DFT results

According to PET-OMat-S (machine-learned potential), K$_5$CuSe$_3$ in P$\bar{6}$2m, No. 189 (remark: without LO-TO splitting) has a top zone-centre optical mode of 173 cm^-1.